Simulation summary

At the DFT (LDA) level, the polar Pca2₁ phase of ZrO2 with 12.5 cat.% Gd and compensating vacancies on 3.12% of O sites (epitaxial constraint: polar phase (111), biaxial strain 0%, orientation of lowest energy for this phase, 1 SQS, Zr28Gd4O62) (remark: not checked against measurements) shows a shortest edge of the pseudocubic cell of 5.070 Å, a middle edge of the pseudocubic cell of 5.123 Å and a longest edge of the pseudocubic cell of 5.224 Å. According to rev-vdW-DF2, a heterostructure of monolayer ZrS2 on polar monolayer CuInP2Se6 (supercell √3×√3 over 1×1, rotated 30°, polar layer adapted to fit, change from the polar dipole pointing away from ZrS2 to pointing toward ZrS2) (remark: not checked against measurements; rough, as the gap is nearly or fully closed) has a change in the electrostatic potential step (vacuum above minus below) of 0.590 V, a change in the valence band offset (ZrS2's edge minus the polar layer's) of -0.257 eV, a change in the conduction band offset (ZrS2's edge minus the polar layer's) of -0.277 eV and a change in the mean electrostatic potential at ZrS2's atoms relative to the polar layer's of 0.268 V. At the HSE06 on r2SCAN geometries level, a Zn atom (bonded to 5 O; 2.96 Å from the defect) at an O vacancy holding one H (charge -1; as H on metal; the missing O was bonded to 1 Ga and 2 Zn; nearest metals Zn at 1.5 Å, Ga at 1.6 Å, Zn at 1.9 Å, Ga at 3.2 Å and Zn at 3.2 Å) in amorphous Ga-Zn oxide (Ga:Zn = 1:2) (remark: such values missed their lab check; a learned potential made the glass; metals trap two of the electrons, and in HSE06 such forms are almost never as stable as charge +1) shows a quadrupole coupling C_Q of ⁶⁷Zn of -16.7 MHz. According to DFT-r2SCAN, Ce on Dy's site in Dy2O3 (Ia-3) (on the 8a site with 6 O neighbours at a mean 2.28 Å) has a distance from the Ce atom to its nearest neighbour, O (charge 0) of 2.38 Å, a displacement of the Ce atom from the lattice site (charge 0) of 0.00 Å, a distance from the Ce atom to its nearest neighbour, O (charge -1) of 2.39 Å and a displacement of the Ce atom from the lattice site (charge -1) of 0.11 Å. At the DFT-r2SCAN level, the Hf–vacancy complex (Hf_Al–V_O) in rhombohedral perovskite LaAlO3 (charge +1, atom: Al with 5 O at 1.90 to 1.91 Å, 1.9 Å from the defect) (remark: the vacancy's electrons may be shared out unevenly) shows a Bader charge of Al (ground state) of 2.19 e and a change in the Bader charge of Al (from the perfect crystal) of -0.33 e. At the ωB97M-V/SMD//B3LYP-D4 level, the TS2 structure on the Zr–O cleavage pathway of Zr(OH)3-OZr(OH)3 (a molecular model of ZrO2) reacting with H3PO4 in water (6 further explicit waters, etchant at 1 mol/L, a path on which the metal first binds the new group; at this point: Zr-O breaks) shows a Zr-O Wiberg bond order (bond to the leaving group) of 0.05, an intrinsic atomic orbital charge on the central Zr of 1.80 e and an intrinsic atomic orbital charge on the leaving O of -0.80 e. According to DFT-PBEsol, layered hexagonal (held flat) Al0.75Sc0.25N with Si on 6.25% of the cation sites and compensating vacancies on 2.08% of the cation sites (clamped to the wurtzite phase's (0001) plane at +2% biaxial strain, one quasi-random Al32Sc12Si3N48 cell) (remark: the same calculation in HSE06 missed its lab check) has a calculated band gap (counting any defect levels) of 1.78 eV. According to rev-vdW-DF2, C2H2 adsorbed on Al/Ir-terminated IrAl(110) precovered with 15.6 Al per nm² (1.02 nm² cell) (remark: this method missed its lab check on clean surfaces) has an adsorption energy (negative if bound) of -2.15 eV and a change in adsorption energy from the clean surface (positive if weaker) of 0.60 eV. At the optB88-vdW//rev-vdW-DF2 level, the reaction Ir(acac)3* + H* → Ir(acac)2* + Hacac* on Ir(211) precovered with 5.5 H per nm² (1.82 nm² cell, Hacac: acetylacetone (enol), acac: acetylacetonate) (remark: the same calculation in rev-vdW-DF2 missed its lab check on clean surfaces' barriers; the barrier may be too high, as the path starts above the reactants' lowest state; the path may rise further; only an estimate, as no saddle converged) shows an activation barrier from the separately adsorbed reactants of 2.28 eV. According to r2SCAN on HSE06 geometries, the C–F complex (C_O–F_O) in monoclinic ZrO2 (P2_1/c, #14) (charge 0, spin 1/2, on the O site with 4 Zr at a mean 2.21 Å and the O site with 3 Zr at a mean 2.09 Å, about C1 symmetry, nucleus: Zr with 6 O at 2.07 to 2.33 Å and 1 C at 2.20 Å, 2.2 Å from the atom with the most spin) (remark: this charge is never the stable one; the sign means little, as η is near 1) has a quadrupole coupling eQVzz/h of ⁹¹Zr of -30.0 MHz. At the DFT-HSE06 level, an O atom (bonded to 1 H at 0.96 Å and 2 In at 2.17 to 2.27 Å; bonded to the added H; 2.7 Å into the amorphous In2O3 from the interface) at an In vacancy with added 3 H (charge +6; 3.0 Å into the amorphous In2O3 from the interface) in a stack of amorphous HfO2 on amorphous In2O3 (remark: one small model of the interface; includes a wider rearrangement of the stack; an unsure alignment) shows an intrinsic-atomic-orbital (IAO) charge of O (ground state) of -0.79 e. At the RPBE//r2SCAN+rVV10 level, the reaction H* + H* → H2(g) (recombinative desorption) at two neighbouring top atoms (Ga-H and Ga-H) on H-covered Al0.5Ga0.5N(0001) (H on three top atoms in four, 1.02 nm² cell) (remark: not checked against measurements; one random arrangement of the alloy) shows a reaction energy (to the separated products) of 1.94 eV, a reaction energy (to the adsorbed products, before desorption) of 1.87 eV and a desorption energy of the gaseous product of 0.07 eV. According to PBEsol on r2SCAN+rVV10 geometries, (0001)-oriented wurtzite Al0.67Sc0.33N between shorted (111)-oriented platinum electrodes (8 cation planes thick, ordered alloy with zigzag chains of the rarer cation, fcc Pt strained to fit the film, abrupt single-domain model, with W in place of the metal of the electrode's first plane at its top interface, at the bottom electrode) (remark: the same calculation in r2SCAN+rVV10 missed its lab check; an electrode reconstructed; includes any change in the interface's bonding) has a change in the electron barrier on polarization switching (pointing away from the electrode minus toward it) of -0.45 eV. According to DFT-HSE06, substitutional O on the N site near the Si3N4 surface covered with SiO2 (0.5 Å into the amorphous Si3N4 from interface 2, at a site bonded to 3 Si, Fermi level at the VBM of amorphous Si3N4, against O2 molecules and N2 molecules) (remark: one site in one model; not checked against measurements) has a formation energy (charge +1) of -3.80 eV, a formation energy (charge 0) of -1.61 eV and a formation energy (charge -1) of 1.04 eV. At the rev-vdW-DF2 level, HCOOH adsorbed on Mo(321) precovered with 5.4 I per nm² (1.11 nm² cell) (remark: the layer rearranges into a higher form than its reference, and a lower one may exist) shows a shortest bond from adsorbate O to surface Mo of 2.17 Å, a shortest bond from adsorbate C to surface Mo of 2.43 Å, a longest O-C bond length within the adsorbate of 1.43 Å, a C-H bond length within the adsorbate of 1.11 Å and a O-H bond length within the adsorbate of 0.99 Å. At the HSE06 on r2SCAN geometries level, an In atom (bonded to 6 O at 2.03 to 2.55 Å) in indium zinc oxide (amorphous, 5 In per 1 Zn) (sample 3, generated by quenching, no defect introduced) (remark: such values missed their lab check, which had only other elements; a learned potential made the glass) shows a quadrupole coupling C_Q of ¹¹⁵In of -252 MHz. According to PBEsol ΔSCF on r2SCAN+rVV10 geometries, a surface Zn atom (bonded to O and 2 F, and to O of the adsorbate; 0.9 Å below the adsorbate-free surface's top heavy atom) beside intact adsorbed EtOH on wurtzite ZnO(10-10) face after fluorination to 11.9 F atoms per nm² (adsorption density 0.75 nm⁻²) (remark: its lab check passed, but had no case like this; the surface is metastable, as it has a lower form; its calibration, in a metal, may not carry over) has a core-level Zn 2p3/2 binding energy (from the vacuum level of the adsorbate-free surface, calibrated to one measured line) of 1027.64 eV. At the r2SCAN+rVV10 with PBEsol's Born charges and ε∞ level, NaTaO3 with the perovskite structure (film orientation: (001), biaxial strain: +2%, space group: P1, axes: pseudocubic with a ≤ b, single domain, temperature: 0 K, fixed strain) (remark: this method missed its lab check; the cell is polar, so this may be a frozen ferroelectric's response; the soft mode is very sensitive to the pseudopotentials) shows a permittivity between fields of ±1 MV/cm (normal to the film) of 70.8, a polarization induced by 1 MV/cm (normal to the film, in the stiffer sense) of 5.82 μC/cm² and an energy density stored at 1 MV/cm (normal to the film, in the stiffer sense) of 2.88 J/cm³. According to r2SCAN+rVV10, a C atom (bonded to 3 H and Hf) of intact adsorbed HfCp2Me2 on dehydrated amorphous SiO2 surface exposing strained silicon atoms and bearing 1.4 free OH groups per square nanometer (adsorption density 0.69 nm⁻²) (remark: one small patch, and a learned potential made the glass; the surface is metastable, as it has a lower form; partly dissociated, with a bond stretched by over 18%; at best metastable, as a reacted form is lower) has a shortest bond length C-H of 1.09 Å, a longest bond length C-H of 1.10 Å, a bond length C-Hf of 2.24 Å and a height above the adsorbate-free surface's top heavy atom of 3.7 Å. At the DFT-HSE06 level, a W interstitial (W_i) in cubic MgZn7Se8 (F-43m, #216) (chemically ordered alloy) (remark: a lower state may be missing; spin-orbit coupling matters here, and is left out; less sure for a partly filled d or f shell; the host's gap may be too narrow; this method missed its lab check) shows a transition level above valence band (+3/+2) of 0.90 eV, a transition level below conduction band (+3/+2) of 1.60 eV, a transition level above valence band (+2/+1) of 1.63 eV, a transition level below conduction band (+2/+1) of 0.86 eV, a transition level above valence band (+1/0) of 2.35 eV and a transition level below conduction band (+1/0) of 0.14 eV. According to rev-vdW-DF2, Ru(CO) adsorbed on Ru/Si-terminated CsCl-type RuSi(110) precovered with 8.2 SiCl per nm² (slab area 0.97 × 10⁻¹⁴ cm² per cell) (remark: the layer rearranges into a higher form than its reference, and a lower one may exist; the layer has a lower arrangement that the search missed; the search may have missed a lower arrangement of the layer; the layer is metastable) has a shortest bond from adsorbate Ru to surface Si of 2.54 Å, a shortest bond from adsorbate Ru to surface Ru of 2.92 Å, a Ru-C bond length within the adsorbate of 1.91 Å and a C-O bond length within the adsorbate of 1.15 Å. According to DFT-HSE06, a complex of one nitrogen vacancy and 2 hydrogen atoms near the interface of Si3N4 on the polar surfaces of GaN (6.0 Å into the GaN from its (000-1) nitrogen-face interface with Si3N4 (interface 2)) (remark: one site in one model; one charge is only metastable; this method missed its lab check) has a transition level above valence band of GaN (+1/0) of 3.36 eV. According to RPBE//rev-vdW-DF2, the TiBr adsorbate on a Si/Ti-terminated (131) slab of C54-type TiSi2 (bulk axes a < b < c) (remark: the same calculation in rev-vdW-DF2 missed its lab check) has a formation energy (against Ti(s), HBr(g) and H2(g)) of -2.08 eV. At the DFT-PBEsol level, cubic rocksalt (B1) ZnO doped with cerium on 4.17% of the cation sites, charge-balanced by vacancies on 4.17% of the cation sites (stress-free, Zn44Ce2O48 SQS supercell, one configuration) (remark: not checked against measurements) shows a lattice constant a of 4.292 Å.